crystal	space group	case	theory	remark	result
cubic Si (silicon)	Fd$\bar{3}$m, cubic	cleavage fracture on a (111) plane decorated with As_Si substitutional defects, As in the uncleaved crystal, As areal density 3.9 nm⁻², i.e. 1 per 2 primitive 2D cells, uncharged cell, interlayer spacing 2.36 Å at the cut	r2SCAN	-	Bader charge of As -1.03 e; shortest As-Si distance 2.425 Å; expansion normal to the sheet 0.02 Å
monoclinic ZrO2	P21/c	Ca on Zr's site next to Si on Zr's site, charge -1, spin 1/2, about C1 symmetry, nucleus: Zr with 7 O at 2.07 to 2.28 Å, 2.18 Å from the atom with the most spin	HSE06	this charge is never the stable one; the isotropic part is numerically unsure by about 3 MHz; the isotropic part lacks core polarization	isotropic ⁹¹Zr hyperfine coupling a 4.43 MHz
Co	P63/mmc	cleavage on the (01-12) plane, cut between atomic planes 0.97 Å apart	r2SCAN+rVV10 on rescaled PBEsol geometries	not checked against measurements	relaxed work of separation (both faces together, in the 1×1 cell) 5.96 J/m²; rigid work of separation (both faces together, unrelaxed) 6.09 J/m²; peak traction (in rigid separation, estimated at PBEsol's peak opening) 33.8 GPa
oxygen vacancy with incorporated nitrogen near the interface of amorphous SiO$_{2}$ on amorphous InGaZnO$_{4}$, model 2	-	a-InGaZnO$_{4}$ side of interface 1, d = 0.5 Å	TASK	one site in one model; one charge is only metastable; the glass itself may hold the carrier; includes a wider rearrangement of the stack; an unsure charge correction; the same calculation in HSE06 missed its lab check	transition level above valence band of amorphous InGaZnO4 (+4/+3) 2.99 eV
zircon-type ZrSiO$_{4}$	-	complex of a P-for-Si substitution and a vacant O site, charge +1, atom: P with 3 O at 1.60 Å, part of the defect	r2SCAN	-	Bader charge of P (ground state) 2.30 e
tetragonal HfSiO$_{4}$ (hafnium silicate)	I4$_{1}$/amd, tetragonal	complex of a P-for-Si substitution and a Si-on-Hf antisite defect, q = -1	r2SCAN	-	Bader charge of O (one atom 0.8 Å from the defect's centre) -1.47 e; Bader charge of Si (one atom 2.0 Å from the defect's centre) 1.75 e; Bader charge of O (one atom 2.4 Å from the defect's centre) -1.48 e; Bader charge of O (one atom 2.6 Å from the defect's centre) -1.47 e; Bader charge of Si (one atom 2.8 Å from the defect's centre) 3.19 e; Bader charge of O (one atom 2.8 Å from the defect's centre, the lower in value of 2 sorts there) -1.58 e
low-density amorphous form of SiO$_{2}$	-	reaction Si-O + H2 → Si-H + H-O of one molecule with one Si-O bond, mean from a sample of 3 typical bonds	r2SCAN on r2SCAN+rVV10 geometries	the same calculation in r2SCAN+rVV10 missed its lab check on reaction energies; the glass is a bond-switching model; at some sites the attacked bond doesn't fully break	reaction energy (from the free gas and the empty glass, negative if favourable) 1.78 eV
Sr-doped antipolar orthorhombic Pbca Hf$_{0.5}$Zr$_{0.5}$O$_{2}$ with 3.12% Sr on the cation sites and 1.56% charge-compensating O vacancies on the O sites	-	in-plane lattice fixed to the polar phase's (111) plane at -2% biaxial strain, most stable orientation of this phase, one Zr$_{16}$Hf$_{15}$SrO$_{63}$ special quasirandom structure	r2SCAN+rVV10	not checked against measurements	energy relative to the polar Pca21 film -25.3 meV per formula unit
TiAlN2	I41/amd	V migration by the interstitial mechanism, an ordered alloy	PBEsol on r2SCAN geometries	not checked against measurements; a lower, disordered structure isn't counted	migration barrier (along [001]) 0.79 eV; migration barrier (in all three dimensions) 0.89 eV; solution energy at the highest saddle (against bulk V) 8.86 eV
polar orthorhombic (Pca21) Hf0.5Zr0.5O2 with Sr on 3.12% of the cation sites and W on 3.12% of the cation sites	-	stress-free, one quasi-random Hf15Zr15SrWO64 cell, uniform polarization reversal with the polar and spacer layers swapping roles	HSE06 on r2SCAN+rVV10 geometries	-	calculated band gap (at the transition state) 4.23 eV
4H-silicon carbide	-	complex of an As-for-Si substitution and a Ge-for-Si substitution, 4H polytype, charge state +1, first Si site: 4 C neighbours at 1.88–1.89 Å, second Si site: 4 C neighbours at 1.89–1.90 Å	r2SCAN	-	Bader charge of C (one atom 1.2 Å from the defect's centre) -2.00 e; Bader charge of C (one atom 2.1 Å from the defect's centre) -2.46 e; Bader charge of C (mean over 2 atoms 2.5 Å from the defect's centre) -2.27 e; Bader charge of C (mean over 2 atoms 3.1 Å from the defect's centre) -2.46 e; Bader charge of C (one atom 3.3 Å from the defect's centre) -2.28 e; Bader charge of Si (mean over 3 atoms 3.5 Å from the defect's centre) 2.77 e
metal-ferroelectric-metal stack of (111)-oriented Pca2_1 Hf$_{0.5}$Zr$_{0.5}$O$_{2}$ and Rh(111) electrodes at zero bias	-	6 cation planes thick, ordered alloy, fcc Rh strained to fit the film, abrupt single-domain model, polarization counted from cubic fluorite, with 1/2 N added for each outermost cation at its top interface, polarized away from the top interface	RPBE on r2SCAN+rVV10 geometries	not checked against measurements	out-of-plane electric field in the film (negative if it opposes the polarization) -3.0 MV/cm
reaction of BCl(OH)$_{2}$ with H$_{2}$O to form B(OH)$_{3}$ and HCl in the gas phase	-	-	ωB97X-D3(BJ)	-	reaction entropy at 298 K and 1 bar -13.6 J/(mol K); zero-point contribution to the reaction enthalpy -2.1 kJ/mol
clean GaAs (110) facet	-	reaction Sb(CH3)3(g) → Sb(CH3)2* + CH3* (dissociative adsorption; Sb(CH3)2 goes to the As atom and CH3 to the Ga atom) at two bonded surface atoms (bare Ga and bare As), A = 1.35 nm² per surface cell	HSE06-D3(BJ)//r2SCAN+rVV10	r2SCAN+rVV10 missed its lab check on barriers; a higher saddle may lie on the way	activation barrier (from the adsorbed state) 1.95 eV; transition-state energy (relative to the separated reactants) 0.54 eV; reverse barrier 2.25 eV
the reaction WF6* → WF5* + F* on Si-terminated tetragonal WSi2(112) precovered with 4.8 I per nm²	-	1.24 nm² cell	harmonic transition-state theory on rev-vdW-DF2	this method missed its lab check on clean surfaces' barriers; the surface itself rearranges; the layer rearranges into a higher form than its reference, and a lower one may exist; the barrier may be far too high, as the top wasn't joined to the reactant; no saddle, as the path falls straight to the products; may be too fast, as any rise to the separated fragments isn't counted	log10 of the forward rate constant in s⁻¹ (200 °C) 3.3; log10 of the forward rate constant in s⁻¹ (300 °C) 4.8; log10 of the forward rate constant in s⁻¹ (400 °C) 5.8; log10 of the reaction probability per collision from the gas (300 °C, if the layer doesn't block it) -9.0
a-HfO$_{2}$ with OH coverage of 6.7 nm⁻²	-	Cl atom (in Cl4Ta; bonded to Ta; accepting an H bond from O) of the adsorbed product of the step O-H* + TaCl5 → O-TaCl4* + HCl, at a coverage of 0.84/nm²	r2SCAN ΔSCF on r2SCAN+rVV10 geometries	not checked against measurements; one small patch, and a learned potential made the glass; the product may have lower forms	core-level Cl 2p3/2 binding-energy shift (relative to Cl bonded to Ta in gaseous TaCl5, a mean over 5 such atoms) -3.25 eV; initial-state part of the Cl 2p3/2 shift (relative to Cl bonded to Ta in gaseous TaCl5, a mean over 5 such atoms) -2.44 eV; final-state (screening) part of the Cl 2p3/2 shift (relative to Cl bonded to Ta in gaseous TaCl5, a mean over 5 such atoms) -0.81 eV
one NH3 molecule on free-standing monolayer 1H-MoS2 with a hole of one ring (three Mo and three S columns)	-	-	RPBE-D3(0) on r2SCAN+rVV10 geometries	r2SCAN+rVV10 missed its lab check on the few such cases measured; the empty sheet may be in a higher spin state; one such state, which may not be the lowest	energy relative to the free gas (chemisorbed) -1.83 eV
tetragonal Ta$_{4}$N$_{5}$	I4/m, tetragonal	solute Na atoms, chemical potentials bounded by the elemental phases or spontaneous vacancy formation, competing compounds not considered	PBEsol on r2SCAN geometries	not checked against measurements; this route is in doubt	equilibrium activation energy of diffusion as an interstitial, from its most stable site (Ta-rich) 5.94 eV; equilibrium activation energy of diffusion as an interstitial, from its most stable site (N-rich) 6.89 eV
cubic Y2O3	Ia-3	Si on Y's site next to interstitial O, charge +1, C1 symmetry, atom: the defect's O, with 1 O, 1 Si and 2 Y as neighbours	r2SCAN	-	single-atom (Einstein) wavenumber (stiffest axis, with all other atoms held) 735 cm-1; single-atom (Einstein) wavenumber (middle axis, with all other atoms held) 460 cm-1; single-atom (Einstein) wavenumber (softest axis, with all other atoms held) 261 cm-1
OH-terminated β-Ga$_{2}$O$_{3}$(010) with 5.8 terminal and 5.8 bridging hydroxyls per nm²	-	surface Ga atom (bonded to 5 O, and to O of the adsorbate; 1.7 Å below the adsorbate-free surface's top heavy atom) beside reacted HCOOH (split into CHO2 (on Ga) and H (on O)), at a coverage of 0.73/nm²	r2SCAN ΔSCF on r2SCAN+rVV10 geometries	its lab check passed, but had no case like this; other products may be lower	core-level Ga 2p3/2 binding-energy shift (relative to the substrate's own line) -0.02 eV; initial-state part of the Ga 2p3/2 shift (relative to the substrate's own line) -0.26 eV; final-state (screening) part of the Ga 2p3/2 shift (relative to the substrate's own line) 0.24 eV
surface reaction SiH$_{2}$Cl$_{2}$(ads) → SiH$_{2}$Cl(ads) + Cl(ads) on Ni/Si-terminated NiSi(111) initially covered with PF$_{3}$ at 2.6 per nm²	-	in-plane cell area 1.16 nm²	RPBE//rev-vdW-DF2	the saddle is mainly another motion than the bond's breaking; the clean surface's value is doubtful	energy of the transition state less that on the clean surface, both relative to the gas 0.64 eV
($\bar{1}$11) HfF$_{4}$	-	ligand transfer F* + HCl → Cl* + HF, which hands Cl to a top Hf atom (originally bonded to 6 F), surface area of 1.78 nm² per cell	r2SCAN+rVV10	-	Bader charge of the reacting Hf atom at the transition state 2.87 e; Bader charge of the reacting F atom at the transition state -0.70 e; Bader charge of the reacting H atom at the transition state 0.54 e; Bader charge of the reacting Cl atom at the transition state -0.51 e
bare Ru(10$\bar{1}$0) surface with adsorbed ethanethiol	-	coverage 1.09 per nm², reacted: split into C2H5S (on Ru) and H (on Ru), 1 S-H bond opened	vdW-DF2	the same calculation in r2SCAN+rVV10 missed its lab check; other products may be lower	reactive adsorption energy from the gas (negative if exothermic) -2.13 eV
O_i near the a-Al$_{2}$O$_{3}$/a-In$_{3}$GaZn$_{2}$O$_{8}$ interface	-	at a depth of 5.0 Å in amorphous Al$_{2}$O$_{3}$ from interface 2, bonded to 2 Al + 1 O for q = 0 and to 3 Al for q = -2	HSE06	one site in one model	net spin moment (charge state 0) 0.00 μB; length of the O atom's shortest bond, to O (charge state 0) 1.453 Å; intrinsic atomic orbital (IAO) charge of the O atom (charge state 0) -0.46 e
perovskite SrZrO3 with 1 Zr for Sr and 1 Sr vacancy in 8 formula units	-	lowest arrangement found, stress-free, space group Pmm2, pseudocubic axes a ≤ b ≤ c, single domain at 0 K and fixed strain	r2SCAN+rVV10 with PBEsol's Born charges and ε∞	this method missed its lab check; the cell is polar, so this may be a frozen ferroelectric's response	mean static permittivity 33.5; static permittivity along a 43.2; static permittivity along b 29.0; static permittivity along c 28.4
cubic ordered In$_{0.25}$Al$_{0.75}$P	P$\bar{4}$3m, cubic	Ir-for-In substitution, ordered alloy	HSE06	-	zero phonon line (hole capture at charge -1) 1.40 eV; relaxation energy (hole capture at charge -1) 0.24 eV; mean phonon energy (hole capture at charge -1) 37 meV; lower bound on the Huang Rhys factor (hole capture at charge -1) 6.5; classical barrier to nonradiative capture (hole capture at charge -1) 1.36 eV; emission peak if radiative (hole capture at charge -1) 1.15 eV
wet-etch step in which HF in water breaks the SiH$_{2}$-Si bond on a Si(100)-like edge of the H-capped Si10 cage	-	associative pathway, 3 additional explicit waters, etchant concentration 1 mol/L	ωB97M-V/SMD//B3LYP-D4	this method missed its lab check; no saddle was found, so a constrained structure stands in for it	electronic energy of the second transition state relative to the separated reactants (Si-Si breaks) 37.0 kJ/mol
non-crystalline Ga-Zn oxide of metal composition Ga:Zn = 1:5	-	Zn atom (with a share of the trapped electrons; neighbours O at 1.95, 1.99 and 1.99 Å; nearest metal Zn at 2.38 Å; 2.07 Å from the defect) at an O vacancy (charge 0; the missing O was bonded to 5 Zn; nearest metals Zn at 1.9 Å, Zn at 2.0 Å, Zn at 2.1 Å, Zn at 2.4 Å and Zn at 2.6 Å)	r2SCAN	not checked against measurements; a learned potential made the glass; with the core hole its sign may differ	initial-state Zn 1s binding-energy shift (relative to its element's mean in the defect-free film) 0.74 eV; initial-state Zn 1s binding-energy shift (relative to the same atom without the defect) 0.34 eV
θ-alumina	-	Pd at an interstitial site, in the lowest-lying minimum on its diffusion path	HSE06	not checked against measurements	relaxation volume (charge 0) 17.4 Å³
gas-phase ligand exchange Cu(P(CH3)3)(acac) + Si2H6 → CuH(P(CH3)3) + CH3C(O)CHC(CH3)OSiH2SiH3	-	acac: acetylacetonate	PBE0-D3(BJ) on a saddle from the learned potential OrbMol-v2	not checked against measurements; DFT didn't confirm this saddle	transition-state electronic energy relative to the separated reactants (singlet path) 60.9 kJ/mol
zinc blende gallium phosphide	-	complex of a N-for-P substitution and a Te-for-P substitution, charge +1, Cs symmetry, atom: the defect's N, with 4 Ga as neighbours	r2SCAN	-	on-site force constant (stiffest axis, with all other atoms held) 12.9 eV/Å²; on-site force constant (middle axis, with all other atoms held) 10.8 eV/Å²; on-site force constant (softest axis, with all other atoms held) 10.8 eV/Å²
reaction MoH2Cp2* + H* → MoH2(Cp)* + CpH* on Mo(110)	-	-	RPBE//rev-vdW-DF2	this method puts whole depositions too far uphill; an adsorbate's ring lies on the surface, and has nearly left its metal	reaction energy (each species adsorbed separately) -0.05 eV